Compound, Case, Functional, Remark, Activation energy from the adsorbed reactant [eV]
the reaction Ni(tmeda)Cl2* → Ni(tmeda)Cl* + Cl* on Ni/Si-terminated NiSi(111) precovered with 5.2 Cl per nm², "1.54 nm² cell, tmeda: tetramethylethylenediamine", r2SCAN+rVV10//rev-vdW-DF2, "the same calculation in rev-vdW-DF2 missed its lab check on clean surfaces' barriers; the layer rearranges into a higher form than its reference, and a lower one may exist; the search may have missed a lower arrangement of the layer; may be bound too weakly, as this method favours another spin; the top lies below the separated reactants or products", -0.14